Computed values

Fe–Kr pair (neutral atoms, isolated), lowest state found, referenced to the free atoms
functional: scalar-relativistic MP2
remark: not checked against measurements; less sure, as one determinant describes the pair poorly; far from CCSD(T), as second order isn't enough
pair potential V(r) at r = 1.5 Å: 13.00 eV

an isolated pair of neutral Co and Kr atoms, lowest electronic state found, relative to the separate atoms
functional: scalar-relativistic PBE0
remark: not checked against measurements
pair potential V(r) at r = 0.25 Å: 9962.4 eV
pair potential V(r) at r = 0.3 Å: 6592.4 eV
pair potential V(r) at r = 0.35 Å: 4377.4 eV
pair potential V(r) at r = 0.4 Å: 2998.4 eV
pair potential V(r) at r = 0.45 Å: 2138.3 eV
pair potential V(r) at r = 0.5 Å: 1570.1 eV

an isolated pair of neutral Li and Sb atoms, lowest electronic state found, relative to the separate atoms
functional: scalar-relativistic Hartree-Fock
remark: not checked against measurements
pair potential V(r) at r = 0.1 Å: 10197.6 eV
pair potential V(r) at r = 0.125 Å: 7038.7 eV
pair potential V(r) at r = 0.15 Å: 5136.3 eV
pair potential V(r) at r = 0.2 Å: 3063.2 eV
pair potential V(r) at r = 0.25 Å: 1964.7 eV
pair potential V(r) at r = 0.3 Å: 1304.5 eV

an isolated pair of neutral Be and F atoms, lowest electronic state found, relative to the separate atoms
functional: scalar-relativistic CCSD(T)
remark: not checked against measurements
pair potential V(r) at r = 0.05 Å: 7544.7 eV
pair potential V(r) at r = 0.07 Å: 4848.0 eV
pair potential V(r) at r = 0.1 Å: 2929.2 eV
pair potential V(r) at r = 0.125 Å: 2077.7 eV
pair potential V(r) at r = 0.15 Å: 1533.2 eV
pair potential V(r) at r = 0.2 Å: 900.3 eV

C–Os pair (neutral atoms, isolated), lowest state found, referenced to the free atoms
functional: scalar-relativistic CCSD(T)
remark: not checked against measurements; lacks spin-orbit coupling, which matters here
pair potential V(r) at r = 0.8 Å: 123.6 eV
pair potential V(r) at r = 0.9 Å: 68.48 eV
pair potential V(r) at r = 1 Å: 36.88 eV
pair potential V(r) at r = 1.1 Å: 18.35 eV
pair potential V(r) at r = 1.2 Å: 7.097 eV
pair potential V(r) at r = 1.3 Å: 0.427 eV

Co–Rb pair (neutral atoms, isolated), lowest state found, referenced to the free atoms
functional: scalar-relativistic CCSD(T)
remark: not checked against measurements
pair potential V(r) at r = 0.8 Å: 300.5 eV
pair potential V(r) at r = 0.9 Å: 174.6 eV
pair potential V(r) at r = 1 Å: 105.3 eV
pair potential V(r) at r = 1.1 Å: 65.32 eV
pair potential V(r) at r = 1.2 Å: 41.18 eV
pair potential V(r) at r = 1.3 Å: 26.10 eV

Ru–Xe pair (neutral atoms, isolated), lowest state found, referenced to the free atoms
functional: scalar-relativistic CCSD(T)
remark: not checked against measurements
pair potential V(r) at r = 0.9 Å: 424.0 eV
pair potential V(r) at r = 1 Å: 276.2 eV
pair potential V(r) at r = 1.1 Å: 180.3 eV
pair potential V(r) at r = 1.2 Å: 118.5 eV
pair potential V(r) at r = 1.3 Å: 78.37 eV
pair potential V(r) at r = 1.4 Å: 51.39 eV

an isolated pair of neutral Si and Pb atoms, lowest electronic state found, relative to the separate atoms
functional: scalar-relativistic r2SCAN
remark: not checked against measurements; lacks spin-orbit coupling, which matters here
pair potential V(r) at r = 1.6 Å: 9.566 eV
pair potential V(r) at r = 1.8 Å: 2.704 eV
pair potential V(r) at r = 2 Å: -0.448 eV
pair potential V(r) at r = 2.2 Å: -2.011 eV